When Gd_Zr in ferroelectric orthorhombic ZrO₂ is calculated with DFT (r2SCAN), the Bader charge of the Gd atom (defect charge +1) is 2.19 e and the Bader charge of the Gd atom (defect charge -1) is 2.20 e.
When Gd on Si's site in β-Si3N4 (P63/m) is calculated with DFT (r2SCAN) (remark: this charge state isn't settled), the Bader charge of the Gd atom (defect charge +2) is 2.03 e and the Bader charge of the Gd atom (defect charge +1) is 2.01 e.
When Gd on Hf's site in HfZrO4 (Cmmm) is calculated with DFT (r2SCAN), the Bader charge of the Gd atom (defect charge -1) is 2.22 e.
We ran DFT (r2SCAN) on Gd_Al in sapphire (Al₂O₃) and found that its Bader charge of the Gd atom (defect charge 0) is 2.13 e.
When Gd_Hf in HfO₂ (Pca2₁, #29) is calculated with DFT (r2SCAN), the Bader charge of the Gd atom (defect charge +1) is 2.19 e and the Bader charge of the Gd atom (defect charge -1) is 2.20 e.
We ran DFT (r2SCAN) on Gd_Zn in ZnInGaO₄ (R3m, #160) and found that its Bader charge of the Gd atom (defect charge +1) is 2.13 e.
We ran DFT (r2SCAN) on Gd_Zn in Zn₂SnO₄ (P4₁22, #91) (4c Wyckoff site, 4 O neighbors, mean distance 1.99 Å) and found that its Bader charge of the Gd atom (defect charge +1) is 2.19 e.
When Gd_Sn in rutile SnO₂ is calculated with DFT (r2SCAN), the Bader charge of the Gd atom (defect charge -1) is 2.24 e.